{"formula": "(NH4)2H2P2O6", "sg": "Pccn, #56", "xc": "r2SCAN+rVV10", "Bader partial charge averaged over N sites [e]": -1.21, "Bader partial charge averaged over H sites [e]": 0.54, "Bader partial charge averaged over P sites [e]": 3.03, "Bader partial charge averaged over O sites [e]": -1.51}
{"formula": "AgInGa4Te8", "sg": "C2, #5", "xc": "r2SCAN+rVV10", "calculated aV (lowest direct gap) [eV]": -0.85, "incompressibility K [GPa]": 33.6}